At the r²SCAN+rVV10 level, Ag6BiO11C (Cc, #9) (metal: Li, role: cathode, start: crystal) shows a mean Li half-cell voltage on discharge to 1.5 V of 2.79 V, a gravimetric Li capacity (1.5 V lower cut-off) of 462 mAh/g and a ΔV/V (Li half-cell, discharged to 1.5 V) of 56 %.